Calculated properties

According to r2SCAN meta-GGA, the (0001) surface of K3Sb (P63/mmc) has a surface energy of 0.2 J/m2.
At the HSE06 hybrid DFT level, Li2BaSiS4 (I-42m) shows a computed least direct gap of 3.71 eV.
At the r2SCAN0 level, GeMoO4 (I4_1md) shows a formation energy of -1.9 eV/atom.
According to AMSET (on r2SCAN's bands), Ho2S3 (Pnma) (light: sun, lifetime: 1, gap: HSE06, bands: semilocal, shift: 0.33) (remark: with an input set by hand) has a mobility of electrons in the cell of 69.1 cm²/(V s) and a mobility of holes in the cell of 28.7 cm²/(V s).